We ran r2SCAN+rVV10 with HSE06 band edges on the PtSe2 monolayer/Ti2CCl2 interface (remark: this method failed a lab check: a barrier's change between two contacts, against spectra) and found that its electron barrier is 0.632 eV and its hole barrier is 1.11 eV.